According to r2SCAN, an O atom (bonded to 3 Ga and 1 Zn; 2.59 Å from the defect) at an O vacancy holding one H (charge -1; as H on metal; the missing O was bonded to 3 Ga; nearest metals Ga at 1.5 Å, Ga at 1.7 Å, Ga at 2.1 Å, Ga at 3.2 Å and Ga at 3.4 Å) in amorphous Ga-Zn oxide (Ga:Zn = 5:1) (remark: such values missed their lab check; a learned potential made the glass; metals trap two of the electrons, and in HSE06 such forms are almost never as stable as charge +1) has a ¹⁷O NMR quadrupolar coupling parameter C_Q of 1.38 MHz and an EFG asymmetry parameter η of 0.63. According to LAK on r2SCAN geometries, an O atom (bonded to 2 In and 2 Zn; 2.69 Å from the defect) at an O vacancy holding two H (charge 0; as two H on metals; the missing O was bonded to 3 In and 1 Ga; nearest metals Ga at 1.7 Å, In at 2.1 Å, In at 2.3 Å, In at 2.6 Å and Zn at 3.4 Å) in amorphous InGaZnO4 (remark: such values missed their lab check; a learned potential made the glass) has a ¹⁷O NMR quadrupolar coupling parameter C_Q of 3.78 MHz. According to LAK on r2SCAN geometries, an O atom (bonded to 2 In and 1 Zn; 2.92 Å from the defect) at an O vacancy holding one H (charge +1; as H on metal; the missing O was bonded to 1 In, 1 Ga and 2 Zn; nearest metals Ga at 1.7 Å, Zn at 2.1 Å, In at 2.5 Å, Zn at 2.8 Å and Zn at 3.5 Å) in amorphous InGaZnO_x (In/Ga/Zn molar ratio 4/2/3) (remark: such values missed their lab check; a learned potential made the glass) has a ¹⁷O NMR quadrupolar coupling parameter C_Q of 4.38 MHz. According to r2SCAN, an O atom (bonded to 1 In and 2 Ga at 1.82 to 2.16 Å) in amorphous InGaZnO_x (In/Ga/Zn molar ratio 1/2/1) (no defects, quench #1) (remark: such values missed their lab check; a learned potential made the glass) has a ¹⁷O NMR quadrupolar coupling parameter C_Q of 5.85 MHz and an EFG asymmetry parameter η of 0.18. At the r2SCAN level, an O atom (bonded to 2 In and 1 Ga; 2.76 Å from the defect) at interstitial H (charge +1; as a hydroxyl; nearest metals In at 2.7 Å, In at 2.7 Å, In at 2.7 Å, Ga at 3.0 Å and In at 3.3 Å) in amorphous In-Ga oxide (In:Ga = 1:1) (remark: such values missed their lab check; a learned potential made the glass) shows a ¹⁷O NMR quadrupolar coupling parameter C_Q of -3.07 MHz and an EFG asymmetry parameter η of 0.81. According to r2SCAN, an O atom (bonded to 3 In and 1 Zn at 1.94 to 2.47 Å) in amorphous In-Ga-Zn oxide (In:Ga:Zn = 2:1:3) (defect-free, quenched sample 2) (remark: such values missed their lab check; a learned potential made the glass) has a ¹⁷O NMR quadrupolar coupling parameter C_Q of 2.96 MHz and an EFG asymmetry parameter η of 0.89. At the r2SCAN level, an O atom (bonded to 3 In and 1 Zn; 2.80 Å from the defect) at an O vacancy holding one H (charge +1; as H on metal; the missing O was bonded to 1 In and 3 Zn; nearest metals Zn at 2.0 Å, In at 2.1 Å, Zn at 2.4 Å, Zn at 2.5 Å and Zn at 3.4 Å) in amorphous InGaZnO_x (In/Ga/Zn molar ratio 3/1/2) (remark: such values missed their lab check; a learned potential made the glass) shows a ¹⁷O NMR quadrupolar coupling parameter C_Q of -2.95 MHz and an EFG asymmetry parameter η of 0.69. At the HSE06 on r2SCAN geometries level, an O atom (bonded to 3 In; 2.96 Å from the defect) at an O vacancy (charge 0; the missing O was bonded to 3 In; nearest metals In at 1.7 Å, In at 1.8 Å, In at 2.8 Å, In at 3.3 Å and In at 3.7 Å) in In-Zn-O in the amorphous phase (In:Zn at. ratio 2:1) (remark: such values missed their lab check; a learned potential made the glass) shows a ¹⁷O NMR quadrupolar coupling parameter C_Q of -5.82 MHz. According to LAK on r2SCAN geometries, an O atom (bonded to 3 In at 2.03 to 2.16 Å) in amorphous In2O3 (no defects, quench #4) (remark: such values missed their lab check; a learned potential made the glass) has a ¹⁷O NMR quadrupolar coupling parameter C_Q of 4.51 MHz. According to LAK on r2SCAN geometries, an O atom (bonded to 3 In and 1 Zn; 3.57 Å from the defect) at interstitial H (charge +1; as a hydroxyl; nearest metals In at 2.7 Å, Ga at 2.7 Å, In at 2.7 Å, In at 2.8 Å and In at 2.9 Å) in amorphous InGaZnO_x (In/Ga/Zn molar ratio 4/1/1) (remark: such values missed their lab check; a learned potential made the glass) has a ¹⁷O NMR quadrupolar coupling parameter C_Q of -1.57 MHz. According to HSE06 on r2SCAN geometries, an O atom (bonded to 2 In and 1 Ga; 3.12 Å from the defect) at an O vacancy (charge 0; the missing O was bonded to 2 Ga and 1 Zn; nearest metals Ga at 1.6 Å, Ga at 1.6 Å, Zn at 2.4 Å, Zn at 3.2 Å and Zn at 3.6 Å) in amorphous InGaZnO_x (In/Ga/Zn molar ratio 1/1/2) (remark: such values missed their lab check; a learned potential made the glass) has a ¹⁷O NMR quadrupolar coupling parameter C_Q of 5.85 MHz. According to r2SCAN, an O atom (bonded to 3 Ga; 2.41 Å from the defect) at an O vacancy holding one H (charge +1; as H on metal; the missing O was bonded to 4 Ga; nearest metals Ga at 1.8 Å, Ga at 2.0 Å, Ga at 2.2 Å, Ga at 2.2 Å and Ga at 3.3 Å) in amorphous In-Ga oxide (In:Ga = 1:2) (remark: such values missed their lab check; a learned potential made the glass) has a ¹⁷O NMR quadrupolar coupling parameter C_Q of 4.94 MHz and an EFG asymmetry parameter η of 0.56. At the LAK on r2SCAN geometries level, an O atom (bonded to 2 Ga and 2 Zn; 2.97 Å from the defect) at an O vacancy holding one H (charge +1; as H on metal; the missing O was bonded to 2 Ga and 1 Zn; nearest metals Ga at 1.8 Å, Zn at 2.3 Å, Ga at 2.3 Å, Zn at 3.1 Å and Ga at 3.1 Å) in amorphous InGaZnO_x (In/Ga/Zn molar ratio 1/3/6) (remark: such values missed their lab check; a learned potential made the glass) shows a ¹⁷O NMR quadrupolar coupling parameter C_Q of -3.03 MHz. At the HSE06 on r2SCAN geometries level, an O atom (bonded to 1 In and 2 Ga; 3.25 Å from the defect) at an O vacancy (charge +2; the missing O was bonded to 2 In and 1 Ga; nearest metals Ga at 2.0 Å, Ga at 2.4 Å, In at 2.4 Å, In at 3.0 Å and Ga at 3.0 Å) in amorphous InGaZnO_x (In/Ga/Zn molar ratio 1/3/2) (remark: such values missed their lab check; a learned potential made the glass; includes a lasting rearrangement of the glass) shows a ¹⁷O NMR quadrupolar coupling parameter C_Q of 6.03 MHz. According to LAK on r2SCAN geometries, an O atom (bonded to 3 Ga; 2.77 Å from the defect) at an O vacancy holding one H (charge -1; as H on metal; the missing O was bonded to 2 Ga and 1 Zn; nearest metals Ga at 1.3 Å, Ga at 2.0 Å, Zn at 2.1 Å, Ga at 3.1 Å and Ga at 3.3 Å) in Ga-Zn-O in the amorphous phase (Ga:Zn at. ratio 2:1) (remark: such values missed their lab check; a learned potential made the glass; metals trap two of the electrons, and in HSE06 such forms are almost never as stable as charge +1) has a ¹⁷O NMR quadrupolar coupling parameter C_Q of 5.79 MHz. At the r2SCAN with semicore states level, an O atom (bonded to 3 In at 2.00 to 2.16 Å) (the higher in coupling of 2 such) in amorphous InGaZnO_x (In/Ga/Zn molar ratio 3/2/1) (no defects, quench #1) (remark: such values missed their lab check; a learned potential made the glass) shows a ¹⁷O NMR quadrupolar coupling parameter C_Q of 5.27 MHz. According to LAK on r2SCAN geometries, an O atom (bonded to 2 Ga and 2 Zn; 2.52 Å from the defect) at an O vacancy holding two H (charge 0; as two H on metals; the missing O was bonded to 2 Ga and 1 Zn; nearest metals Zn at 1.9 Å, Ga at 1.9 Å, Ga at 2.1 Å, Ga at 3.0 Å and Ga at 3.1 Å) in amorphous InGaZnO_x (In/Ga/Zn molar ratio 1/1/4) (remark: such values missed their lab check; a learned potential made the glass; includes a lasting rearrangement of the glass; the sign means little, as η is near 1) has a ¹⁷O NMR quadrupolar coupling parameter C_Q of -2.20 MHz.